Simulation summary

At the r2SCAN level, AlAs3In4Sb2 in Cm, No. 8 shows a cell parameter a of 14.56 angstrom, a unit-cell parameter b of 4.378 angstrom, a lattice parameter c of 10.71 angstrom, a mass density of 5.334 g/cc, a mean nearest-neighbour (NN) spacing of 2.620 angstrom and a β angle of the conventional unit cell of 119.5 deg.